Task: estimate the r2SCAN+D3(BJ) result for a sheet of 3R-WS2 (space group R3m) (1 layer).
Answer: mean nearest-neighbour (NN) spacing 2.406 angstrom, thickness between the outermost atoms 3.123 angstrom and a 3.170 angstrom

Task: estimate the PBE+D3(BJ) result for a nanosheet of Sb4SeS5 (space group Cm) (3L).
Answer: mean nearest-neighbour (NN) spacing 2.701 angstrom, thickness between the outermost atoms 25.02 angstrom and mean interlayer spacing ⟨d⟩ 9.189 angstrom

Q: What does DFT-PBEsol give for a (001)-oriented surface of LiGaO2 (lithium gallate) (space group I4_1/amd) (film thickness 4.3 Å)?
A: The mean nearest-neighbour (NN) spacing is 1.991 angstrom, the height difference between the highest and lowest nuclei in the film is 2.486 angstrom and the minimum nearest-neighbour distance is 1.953 angstrom.

Q: What does rev-vdW-DF2 give for a nanosheet of CrPI (space group R3m) (3L)?
A: The mean nearest-neighbour (NN) spacing is 2.502 angstrom, the thickness between the outermost atoms is 15.38 angstrom and the mean interlayer spacing ⟨d⟩ is 6.151 angstrom.

Task: estimate the DFT-PBEsol result for a (11-20)-oriented surface of ZnSiN2 (zinc silicon nitride) (space group P3m1) (film thickness 6.1 Å).
Answer: mean nearest-neighbour (NN) spacing 1.754 angstrom, height difference between the highest and lowest nuclei in the film 5.138 angstrom and minimum nearest-neighbour distance 1.639 angstrom

Q: What does DFT-r2SCAN give for the (110) surface of TaC (space group F-43m) (10.2 Å film)?
A: The mean nearest-neighbour (NN) spacing is 2.043 angstrom, the height difference between the highest and lowest nuclei in the film is 8.590 angstrom and the minimum nearest-neighbour distance is 2.007 angstrom.

Q: What does DFT-PBE give for a (10-10)-oriented surface of NbC (niobium carbide) (space group P6_3/mmc) (film thickness 8.1 Å)?
A: The mean nearest-neighbour (NN) spacing is 2.184 angstrom, the height difference between the highest and lowest nuclei in the film is 6.655 angstrom and the minimum nearest-neighbour distance is 2.150 angstrom.

Task: estimate the PBE+D3(BJ) result for a nanosheet of HfSTe (space group P3m1) (2L).
Answer: mean nearest-neighbour (NN) spacing 2.653 angstrom, thickness between the outermost atoms 9.496 angstrom and mean interlayer spacing ⟨d⟩ 6.263 angstrom

Q: What does r2SCAN+D3(BJ) give for a nanosheet of Sn2Pt2S7Se (space group Cm) (2L)?
A: The mean nearest-neighbour (NN) spacing is 2.452 angstrom, the thickness between the outermost atoms is 8.865 angstrom and the mean interlayer spacing ⟨d⟩ is 5.825 angstrom.

Q: What does DFT-PBEsol give for the (010) surface of AuCuIn8 (space group C222) (11.9 Å film)?
A: The mean nearest-neighbour (NN) spacing is 2.728 angstrom, the height difference between the highest and lowest nuclei in the film is 8.964 angstrom and the minimum nearest-neighbour distance is 2.702 angstrom.

Task: estimate the DFT-PBEsol result for a (010)-oriented surface of MgCoF4 (space group Cmmm) (film thickness 9.9 Å).
Answer: mean nearest-neighbour (NN) spacing 1.972 angstrom, height difference between the highest and lowest nuclei in the film 9.195 angstrom and minimum nearest-neighbour distance 1.916 angstrom

Q: What does DFT-PBE give for a (110)-oriented surface of zinc-blende indium antimonide (space group F-43m) (film thickness 18.8 Å)?
A: The mean nearest-neighbour (NN) spacing is 2.860 angstrom, the height difference between the highest and lowest nuclei in the film is 16.99 angstrom and the minimum nearest-neighbour distance is 2.842 angstrom.

Task: estimate the DFT-PBE result for a (100)-oriented surface of Nb2CTe (space group Imm2) (film thickness 9.6 Å).
Answer: mean nearest-neighbour (NN) spacing 2.315 angstrom, height difference between the highest and lowest nuclei in the film 9.169 angstrom and minimum nearest-neighbour distance 1.981 angstrom

Q: What does DFT-PBEsol give for a (001) film of Fe (about 13 Å thick, with Ta for the outermost Fe)?
A: The mean nearest-neighbour (NN) spacing is 2.454 angstrom, the thickness between the outermost atoms is 11.77 angstrom and the substituent–host nearest-neighbor distance in the film is 2.592 angstrom.

Task: estimate the DFT-r2SCAN result for a (100)-oriented surface of In3P2As (space group I4/mmm) (film thickness 7.8 Å).
Answer: mean nearest-neighbour (NN) spacing 2.650 angstrom, height difference between the highest and lowest nuclei in the film 6.340 angstrom and minimum nearest-neighbour distance 2.606 angstrom

Task: estimate the DFT-PBEsol result for the (110) surface of B2 TiZn (space group Pm-3m) (11.0 Å film).
Answer: mean nearest-neighbour (NN) spacing 2.682 angstrom, height difference between the highest and lowest nuclei in the film 8.837 angstrom and minimum nearest-neighbour distance 2.676 angstrom

Q: What does PBE+D3(BJ) give for a nanosheet of Ga2TeSe (space group R3m) (2L)?
A: The mean nearest-neighbour (NN) spacing is 2.518 angstrom, the thickness between the outermost atoms is 13.06 angstrom and the mean interlayer spacing ⟨d⟩ is 8.149 angstrom.

Task: estimate the DFT-PBE result for a (001)-oriented surface of perovskite strontium stannate (space group Pnma) (film thickness 8.7 Å).
Answer: mean nearest-neighbour (NN) spacing 2.131 angstrom, height difference between the highest and lowest nuclei in the film 7.800 angstrom and minimum nearest-neighbour distance 1.960 angstrom

Q: What does DFT-PBE give for a (100)-oriented surface of LaCuOSe (lanthanum copper oxyselenide) (space group P4/nmm) (film thickness 8.1 Å)?
A: The mean nearest-neighbour (NN) spacing is 2.348 angstrom, the height difference between the highest and lowest nuclei in the film is 6.276 angstrom and the minimum nearest-neighbour distance is 2.262 angstrom.

Task: estimate the DFT-PBEsol result for a (010)-oriented surface of WMoO5 (space group Amm2) (film thickness 9.3 Å).
Answer: mean nearest-neighbour (NN) spacing 1.862 angstrom, height difference between the highest and lowest nuclei in the film 8.326 angstrom and minimum nearest-neighbour distance 1.802 angstrom

Task: estimate the DFT-PBE result for the (010) surface of Ru2Pt (space group Immm) (3.8 Å film).
Answer: mean nearest-neighbour (NN) spacing 2.573 angstrom, height difference between the highest and lowest nuclei in the film 2.113 angstrom and minimum nearest-neighbour distance 2.545 angstrom

Q: What does DFT-PBE give for the (100) surface of CdHg4Se5 (space group I-4m2) (4.4 Å film)?
A: The mean nearest-neighbour (NN) spacing is 2.614 angstrom, the height difference between the highest and lowest nuclei in the film is 2.716 angstrom and the minimum nearest-neighbour distance is 2.606 angstrom.

Q: What does DFT-PBEsol give for the (110) surface of Ti3Sn2Sb2 (space group C2/m) (8.0 Å film)?
A: The mean nearest-neighbour (NN) spacing is 2.742 angstrom, the height difference between the highest and lowest nuclei in the film is 6.035 angstrom and the minimum nearest-neighbour distance is 2.690 angstrom.

Q: What does DFT-PBE give for the (11-20) surface of CuPt-ordered GaAlAs2 (space group R3m) (4.1 Å film)?
A: The mean nearest-neighbour (NN) spacing is 2.426 angstrom, the height difference between the highest and lowest nuclei in the film is 2.528 angstrom and the minimum nearest-neighbour distance is 2.420 angstrom.

Q: What does PBE+D3(BJ) give for a nanosheet of 3R-molybdenum diselenide (5L)?
A: The mean nearest-neighbour (NN) spacing is 2.529 angstrom, the thickness between the outermost atoms is 28.73 angstrom and the mean interlayer spacing ⟨d⟩ is 6.344 angstrom.

Task: estimate the PBE+D3(BJ) result for a sheet of 1T-SnSe2 (space group P-3m1) (3 layers).
Answer: mean nearest-neighbour (NN) spacing 2.730 angstrom, thickness between the outermost atoms 15.24 angstrom and mean interlayer spacing ⟨d⟩ 6.024 angstrom

Q: What does DFT-PBEsol give for Ba2SrHg3 (space group P-3m1)?
A: The mean nearest-neighbour (NN) spacing is 3.460 angstrom, the a is 5.705 angstrom, the unit-cell parameter c is 6.997 angstrom, the mean nearest-neighbour (NN) distance of strontium for a coordination number of 8 is 3.485 angstrom and the mean nearest-neighbour (NN) distance of barium for a coordination number of 8 is 3.501 angstrom.

Q: What does DFT-PBEsol give for a (111) surface slab of Co (cobalt) (thickness of about 10 Å, with substitution of the outermost Co by Pd)?
A: The mean nearest-neighbour (NN) spacing is 2.437 angstrom, the thickness between the outermost atoms is 8.392 angstrom and the substituent–host nearest-neighbor distance in the film is 2.632 angstrom.

Q: What does DFT (LDA) give for the (0001) surface of rhombohedral Bi (space group R-3m) (15.3 Å film)?
A: The mean nearest-neighbour (NN) spacing is 3.052 angstrom, the height difference between the highest and lowest nuclei in the film is 13.21 angstrom and the minimum nearest-neighbour distance is 3.051 angstrom.

Task: estimate the DFT-PBEsol result for the (010) surface of Nb2O5 (space group Pmmn) (19.3 Å film).
Answer: mean nearest-neighbour (NN) spacing 1.864 angstrom, height difference between the highest and lowest nuclei in the film 17.41 angstrom and minimum nearest-neighbour distance 1.791 angstrom

Q: What does PBE+D3(BJ) give for a sheet of PtPBr (space group P3m1) (2 layers)?
A: The mean nearest-neighbour (NN) spacing is 2.479 angstrom, the thickness between the outermost atoms is 9.084 angstrom and the mean interlayer spacing ⟨d⟩ is 6.036 angstrom.

Task: estimate the DFT-PBEsol result for a (010)-oriented surface of FeB-type YNi (film thickness 6.1 Å).
Answer: mean nearest-neighbour (NN) spacing 2.580 angstrom, height difference between the highest and lowest nuclei in the film 3.967 angstrom and minimum nearest-neighbour distance 2.402 angstrom